a Ge dangling bond (backed by two Ge and one O) with P in place of the Ge near the interface of HfO2 on Ge(001), 0.3 Å into the Ge from interface 2, the lower (001) face of Ge against HfO2 by TASK (remark: one site in one model; one charge is only metastable; the same calculation in HSE06 missed its lab check) -> E_t − E_v (0/-1), Ge 0.94 eV
substitutional N on a threefold-coordinated Ge site with three Ge neighbors near the Al2O3/Ge(001) interface, 0.3 Å inside the Ge from interface 1, where its top (001) surface meets Al2O3 by HSE06 (remark: one site in one model; one charge is only metastable; the defect moves or rebonds away from this site; this method missed its lab check) -> E_t − E_v (+2/+1), Ge -0.10 eV, E_t − E_v (+2/0), Ge -0.14 eV
O-vacancy defect near the interface between GeO2 and Ge(001), at a depth of 4.9 Å in amorphous GeO2 from interface 2, 2-fold coordinated by Ge by HSE06 (remark: one site in one model; one charge is only metastable; not converged with the cell's size; this method missed its lab check) -> E_t − E_v (+2/+1), Ge -0.02 eV, E_c − E(+2/+1), Ge 0.69 eV, thermodynamic transition level ε(+2/+1) relative to the valence band maximum of amorphous GeO2 3.29 eV, (+2/+1) charge transition level below the CBM of amorphous GeO2 1.90 eV, E_t − E_v (+2/0), Ge -0.04 eV, E_c − E(+2/0), Ge 0.70 eV
a Si dangling bond (backed by two O and one Ge) near the interface of SiO2 on Ge(001), 1.1 Å into the amorphous SiO2 from interface 2 by r2SCAN (remark: one site in one model; one charge is only metastable; a nearby site is lower; a lower state of another sort isn't counted; the same calculation in HSE06 missed its lab check) -> E_t − E_v (+1/0), Ge 1.00 eV, E_t − E_v (0/-1), Ge 0.65 eV
interstitial H near the interface of pseudomorphic Ge on Si(001), 2.7 Å into the Si from interface 1, bonded to 1 Ge + 1 Si at charge +1, bonded to 1 Si at charge -1 by HSE06 (remark: one site in one model; one charge is only metastable; this method missed its lab check) -> E_t − E_v (0/-1), Ge -0.53 eV, E_c − E(0/-1), Ge 0.97 eV, E_t − E_v (0/-1), Si 0.43 eV, E_c − E(0/-1), Si 0.69 eV